{"compound": "triclinic C24H26O6S2", "space_group": "No. 2", "method": "r²SCAN+rVV10", "mh* (2° from b) [m_0]": 2.1}
{"compound": "rhombohedral La3 Mo1 O6", "space_group": "No. 148", "method": "r²SCAN+U", "effective mass of holes in the a–b plane [m_0]": 9.2, "hole effective mass along [001] [m_0]": 8.3}
{"compound": "orthorhombic F4 K3 Tl1", "space_group": "No. 38", "method": "DFT-r2SCAN", "hole effective mass along the a axis [m_0]": 0.64, "hole effective mass along b [m_0]": 0.65, "hole effective mass along [001] [m_0]": 0.65}
{"compound": "trigonal Cl6 Ni1 Sn1", "space_group": "No. 163", "method": "r²SCAN+U+rVV10", "effective mass of holes in the a–b plane [m_0]": 5.3}
{"compound": "C17H12BrFN2O2", "space_group": "P-1", "method": "r²SCAN+rVV10", "hole effective mass along a direction 12° from [1−10] [m_0]": 1.3, "hole effective mass at 22° from the a axis [m_0]": 6.0}
{"compound": "Cs2Se5", "space_group": "P212121", "method": "r²SCAN+rVV10", "hole effective mass along the a axis [m_0]": 2.1, "hole effective mass along b [m_0]": 3.1, "hole effective mass along [001] [m_0]": 11}
{"compound": "orthorhombic Cl1 La1 Te1", "space_group": "No. 62", "method": "r²SCAN+rVV10", "hole effective mass along [001] [m_0]": 0.50, "hole effective mass along b [m_0]": 1.1, "hole effective mass along the a axis [m_0]": 3.0}
{"compound": "tetragonal ordered Cs1.5K0.5Te", "space_group": "No. 115", "method": "r²SCAN+rVV10", "effective mass of holes in the a–b plane [m_0]": 3.8, "hole effective mass along [001] [m_0]": 1.7}